Computed values

Pd$_6$YCa (#194) by r2SCAN -> volume 17.2 Å³/atom